amorphous SiO2 with a surface concentration of 1.4 free –OH sites/nm², etch step (*O)3Si(OH) + HF(g) + NH3(g) → (*O)2SiF(OH) + *OH + NH3(g) (HF breaking the Si-O back bond, with NH3 as the proton's relay), Si center with Si-O distances of 1.62, 1.64, 1.64 and 1.66 Å before reaction, 1.66 Å bond cleaved, 1.45 nm² simulation cell
functional: rev-vdW-DF2//r2SCAN+rVV10
remark: not checked against measurements; one patch of a glass that a learned potential made; one site of one small amorphous model; the surface is metastable, as it has a lower form
energy change on co-adsorbing the two unreacted molecules (negative means bound): -1.98 eV
ΔE_rxn with reactants and products at infinite separation: -1.91 eV
reaction energy ΔE at the most favourable site found (isolated reactants to isolated products): -1.98 eV
reaction energy before product desorption (relative to isolated reactants): -2.67 eV
energy required to desorb the volatile reaction product: 0.76 eV